Computed values

- marcasite iron disulfide: r²SCAN electron effective mass 1.55 electron masses
- NaLiSO [P3m1, no. 156]: r²SCAN electron effective mass 0.60 electron masses
- HfSnS3O [Cm, no. 8], +3.6% uniaxial deformation along [010], cell otherwise fixed: PBE (remark: doubtful) electron effective mass 0.39 electron masses
- B2NP [P-6m2]: vdW-DF2 electron effective mass 0.19 electron masses
- K2SeBr6 [Fm-3m]: r²SCAN electron effective mass 0.36 electron masses
- h-boron nitride, +0.5% biaxial strain parallel to (0001): TPSS electron effective mass 0.52 electron masses
- α-beryllium chloride: GLLB-SC electron effective mass 0.67 electron masses
- cubic strontium zirconate [Pm-3m, no. 221]: PBEsol electron effective mass 0.48 electron masses